Calculated properties

formula	space group	functional	enthalpy of formation [eV atom⁻¹]
Ti2Co2Au	#127	r2SCAN	-0.31